- Al diffusion along the coincidence interface of Mo(110) with β-Si3N4(0001), surface cell ratio 15:2, misorientation 19.5°, ε1 = 3.6% and ε2 = 1.5% in Si3N4: RPBE (remark: the same calculation in r2SCAN missed its lab check; an idealized interface) activation energy including any defect formation (along [-111]) 3.39 eV, activation energy including any defect formation (along [1-12]) 3.39 eV, activation energy in the easiest direction minus the bulk's -0.60 eV, activation energy in the easiest direction minus the bulk's, plus the segregation energy -0.94 eV
- wurtzite GaN (space group P63mc), Ca_{Ga}-Zn_{Ga} complex, lowest-energy configuration for each charge state: hybrid DFT (HSE06) (remark: the pair may not be bound; its two charges lie on unlike sites or axes; not checked against measurements) transition level above the valence band top at a hydrostatic volume change of -1.5% (-1/-2) 1.398 eV, transition level above the valence band top at a hydrostatic volume change of +1.5% (-1/-2) 1.357 eV, transition level above the valence band top at -2% biaxial strain in the (001) plane (-1/-2) 1.334 eV, transition level above the valence band top at +2% biaxial strain in the (001) plane (-1/-2) 1.280 eV, transition level above the valence band top at -1% strain under uniaxial stress along [100] in the most favourable orientation (-1/-2) 1.330 eV, transition level above the valence band top at +1% strain under uniaxial stress along [100] in the most favourable orientation (-1/-2) 1.348 eV